Calculated properties

Q: What does PBEsol give for the (100) face of MgPt5Ag2 (I4/mmm) (3.9 Å film)?
A: The specific surface energy is 1.90 J m⁻².

Q: What does HSE06 give for S at the Se position in CdHgC4N4Se4 (P1) (1 in 8)?
A: The calculated largest energy gap near the Fermi level is 3.307 eV and the calculated highest occupied to lowest unoccupied eigenvalue gap is 3.307 eV.

Task: estimate the LDA result for a neutral vacant Ga site (site 1 of 4) in Y2AgGa9 (P4/mmm) (24-atom cell).
Answer: DOS within ~0.4 eV of EF 0.377 states/eV per atom

Task: estimate the r²SCAN result for SrCa3Au2O4Cl2 (Pm).
Answer: volume 19.7 Å3/atom

Task: estimate the HSE06 result for the (100) face of LuScO3 (Pnma) (8.4 Å film).
Answer: ionization energy 6.75 eV

Task: estimate the PBEsol result for Sc2Mo2C3 (C2/m).
Answer: volume 12.7 Å3/atom

Task: estimate the LDA result for a neutral vacant H site in tetragonal NaAlH4 (60-atom cell).
Answer: M_tot per cell 1 μ_B and largest single-site spin moment (m_max) 0.152 μ_B

Task: estimate the PET-OMat-S (machine-learned potential) result for PtCo2Rh3Al6 (Cmmm).
Answer: E_form -0.88 eV atom⁻¹

Q: What does r²SCAN give for Cu at the Pd position in CaMg8Pd4 (C2/m) (1 in 8)?
A: The DOS within ~0.4 eV of EF is 0.410 states/eV per atom.

Q: What does PBEsol give for the (10-11) face of Al4HfZr2C6 (R-3m) (8.6 Å film)?
A: The DOS within ~0.2 eV of EF is 0.296 states/eV per atom.

Q: What does vdW-DF-cx give for In substituting for Al (next to 2 P and 2 Sb) in Ga4Al2P3Sb3 (Cm) (1 in 6) (remark: doubtful: it includes the strain energy of another functional's geometry)?
A: The substitution energy is 0.42 eV.

Q: What does mBEEF give for PbGe2Br6 (C2/m) (remark: doubtful)?
A: The hole effective mass (harmonic mean over directions) is 1.207 m0.

Q: What does r²SCAN give for Ir3Al4 (R-3m)?
A: The DOS within ~0.4 eV of EF is 0.377 states/eV per atom.

Q: What does WC give for Sr2Ni4GeSi (P-3m1) (remark: doubtful: it includes the strain energy of another functional's geometry)?
A: The E_form is -0.47 eV atom⁻¹.

Task: estimate the r²SCAN+D3(BJ) result for a neutral vacant Sb site (site 2 of 4) in Sb8Te3 (C2/m) (33-atom cell).
Answer: mean outward relaxation of the nearest neighbours around the defect -0.015 Å and maximum host-atom displacement 0.148 Å

Task: estimate the PBEsol result for the (100) face of FeTi2Si2 (P4/mbm) (6.0 Å film) (remark: doubtful: the cells may be in different spin or electronic states, so their differences needn't come from the stated change).
Answer: work function Φ 4.30 eV